PtIn2 [I4/mcm, no. 140], lattice parameters set to RhIn2 values
functional: MACE-MPA-0 (machine-learned potential)
bulk modulus K: 95 GPa

Mn2SeTe [P3m1, no. 156]
functional: HISS
remark: not the ground state
bulk modulus K: 47 GPa

Mg4LaAl3 [P4/mmm, no. 123], under biaxial strain of -3% in the (100) plane
functional: LDA
mean atomic volume: 22 Å3/atom

WCo4 [I4/m, no. 87]
functional: HISS
calculated E_g: 0.0 eV